According to r2SCAN, tetragonal La2Rh3InAs4 (space group P-4m2, #115) has a shortest Rh–As bond length of 2.45 Å, a shortest In–As bond length of 2.71 Å and a shortest La–As bond length of 3.25 Å. According to r2SCAN, Ca3MgIn2 (space group Cmmm) has a shortest Ca–In bond length of 3.25 Å and a shortest Ca–Mg bond length of 3.35 Å.